Computed values

When VPd14Sn [P4/mmm] is calculated with r²SCAN, the minimum vanadium–palladium bond distance d<sub>min</sub> is 2.73 Å, the shortest Pd–Pd distance is 2.74 Å and the minimum palladium–tin bond distance d<sub>min</sub> is 2.77 Å.
We ran r²SCAN+U on monoclinic NpU<sub>2</sub>Ba<sub>3</sub>O<sub>9</sub> [C2/m, No. 12] and found that its minimum uranium–oxygen bond distance d<sub>min</sub> is 2.20 Å, its minimum neptunium–oxygen bond distance d<sub>min</sub> is 2.22 Å and its minimum barium–oxygen bond distance d<sub>min</sub> is 2.76 Å.